According to r2SCAN + one-dimensional multiphonon theory with HSE06 coupling, Ge_{N} in beta-trisilicon tetranitride (space group P6₃/m) (on N bonded to 3 Si at 1.74 Å on average, magnetization 1 μB per cell at charge -2 and 0 μB per cell at charge -3) (remark: it has rearranged away from the named sites; one charge is never the lowest (negative U); from an extrapolated curve; other routes probably dominate; such values missed their lab check badly, and real capture can be far faster) has a direct multiphonon-emission cross section for valence-band hole capture at 300 K, q = -3 of 2.5e-23 cm².
At the HISS + one-dimensional multiphonon theory with HSE06 coupling level, B on Hf's site in monoclinic HfO2 (space group P21/c) (net spin 2 μB at charge +1 and 1 μB at charge 0) (remark: it has rearranged away from the named sites; the same atoms are lower as another defect; the host also self-traps holes; near or past the s-wave limit, so it only shows fast capture; such values missed their lab check badly, and real capture can be far faster) shows a direct multiphonon-emission cross section for valence-band hole capture at 300 K, q = 0 of 8.7e-15 cm².